According to HSE06, a vacancy on the Ge site near the interface of HfO2/SiO2 on Si0.75Ge0.25(001) pseudomorphic to Si (7.3 Å into the Si0.75Ge0.25 from interface 4, the lower (001) face of Si0.75Ge0.25 against SiO2, at a site bonded to 1 Ge + 3 Si) (remark: one site in one model; the defect moves or rebonds away from this site; this method missed its lab check) has an isotropic Ge-73 hyperfine coupling constant of the atom with the largest spin density, charge state -1 of -119.9 MHz.

At the HSE06 level, an O vacancy with added H near the interface of GeO2 on Ge(001) (0.4 Å into the amorphous GeO2 from interface 1) (remark: one site in one model; the passivant doesn't stay bonded at the defect; this method missed its lab check) shows an isotropic Ge-73 hyperfine coupling constant of the atom with the largest spin density, charge state +2 of -187.7 MHz.

At the HSE06 level, a Ge vacancy near the interface of SiO2 on relaxed Si0.25Ge0.75(001) (6.1 Å into the Si0.25Ge0.75 from interface 2, at a site bonded to 3 Ge + 1 Si) (remark: one site in one model; this method missed its lab check) shows an isotropic Ge-73 hyperfine coupling constant of the atom with the largest spin density, charge state -2 of -102.2 MHz.